DFT results

r²SCAN predicts that CuRuO₄ in Pnc2 has a net magnetic moment of 0.00 μB per atom.
r²SCAN predicts that Sr₅Si₂N₆ in C2/c has a net magnetic moment of 0.00 μB per atom.
r2SCAN+rVV10 gives Pb₉TiO₁₁ in P4 a net magnetic moment of 0.00 μB per atom.
r²SCAN gives Ni₆GaSn in P4/mmm (remark: the magnetic order is undecided) a net magnetic moment of 0.00 μB per atom.
r2SCAN+rVV10 gives KMgSb in P4/nmm a net magnetic moment of 0.00 μB per atom.
r²SCAN predicts that Cu₂GaBO₄ in I4̄ has a net magnetic moment of 0.00 μB per atom.
HSE06 predicts that Ba₂AgInP₂F₂ in P4̄m2 has a net magnetic moment of 0.00 μB per atom.
r2SCANh gives zinc-blende ZnTe a net magnetic moment of 0.00 μB per atom.